Calculated properties

formula  case  functional  remark  common logarithm of the uptake rate on Cl-terminated SiGe normalized to that on SiO2 (lower limit, 500 °C)  common logarithm of the uptake rate on Cl-terminated SiGe normalized to that on SiO2 (lower limit, 600 °C)  log10 relative uptake rate on Cl-terminated SiGe vs. SiO2 at 500 °C (upper limit)  log10 relative uptake rate on Cl-terminated SiGe vs. SiO2 at 600 °C (upper limit)
Cl-passivated Si0.5Ge0.5(100)-(2×1) surface, one Cl on each dimer atom, against amorphous SiO2 with an OH density of 4.1 per nm²  initial uptake of GeCl4 with no inhibitor, precursor at 10 Pa  transition-state theory on r2SCAN+rVV10 (no better than guessing on published processes)  this method missed its lab check on sticking probabilities; first steps on ideal surfaces, not a film's selectivity; one patch of a glass that a learned potential made; the limits are for a further step that takes 1 s or no time; the reference surface relaxed to a lower form; the slab has a lower form; this approach missed its lab check on selectivity; uptake on Cl-terminated SiGe may be too low; uptake on SiO2 may be too high  -15.5  -15.2  -13.9  -12.2